DFT results

When the ligand transfer O* + GeF4 → O-GeF3* + F*, which hands F to a top Si atom (originally bonded to 4 O) on amorphous SiO₂ with 1.4 free OH per nm² (1.45 nm² supercell) is calculated with ωB97M-V//r2SCAN+rVV10 (remark: not checked against measurements; a higher saddle may lie on the way; one patch of a glass that a learned potential made; the saddle covers only a later part of the step; the site is in a strained three-membered ring; the surface is metastable, as it has a lower form), the activation barrier (from the adsorbed state) is 0.56 eV, the transition-state energy (relative to the separated reactants) is -0.06 eV and the overall barrier (largest rise from any state to a later one) is 0.56 eV.
When the reaction Br* + H* → HBr(g) (recombinative desorption) at two top atoms that face each other across a trough (Ge-Br and Ge-H) on otherwise H-covered Ge(110) (1.36 nm² cell) is calculated with rev-vdW-DF2//r2SCAN+rVV10 (remark: r2SCAN+rVV10 missed its lab check on barriers; no saddle was found), the activation barrier is 2.33 eV and the overall barrier (largest rise from any state to a later one, desorption included) is 2.33 eV.
We ran rev-vdW-DF2//r2SCAN+rVV10 on the etch step (*N)3SiF + HF(g) + NH3(g) → (*N)2SiF2 + *NH + NH3(g) (HF breaking the Si-N back bond, with NH3 as the proton's relay) on non-crystalline Si₃N₄ with areal densities of 4.3 fluorine atoms/nm² and 4.3 NH groups/nm² (site: Si, initial bonds: F 1.58 Å, N 1.73 Å, N 1.77 Å, N 1.80 Å, bond broken: 1.80 Å, cell area: 1.16 nm²) (remark: r2SCAN+rVV10 missed its lab check on barriers; a barrierless path may exist; a higher saddle may lie on the way; a lower path may exist; its edge-sharing tetrahedra may be unusually reactive; one patch of a glass that a learned potential made; one site of one small amorphous model; the saddle covers only a later part of the step; the surface is metastable, as it has a lower form) and found that its activation barrier (from the start of the path) is 2.61 eV and its transition-state energy (relative to the separated reactants) is 0.70 eV.
We ran RPBE//r2SCAN+rVV10 on the reaction NH2* → NH* + H* (decomposition of an adsorbed fragment; the group's H moves to a surface Si atom that is two bonds from its site, and its N atom bonds to a surface Si atom that is bonded to its site) at the two atoms of one dimer (Si-NH2 and Si-H) on Si(001)-(2×1), bare except at the reaction site (2.36 nm² supercell) (remark: r2SCAN+rVV10 missed its lab check on barriers; a spin crossing wasn't calculated; its electronic state is in doubt) and found that its activation barrier is 2.04 eV and its reverse barrier is 1.18 eV.